At the rVV10 level, Sn4S5TeSe2 [Cm] (remark: doubtful: it includes the strain energy of another functional's geometry) shows an energy of mixing from Sn4S5Se3 and Sn4S5Te3 in the R3m structure of 3.328 meV/atom.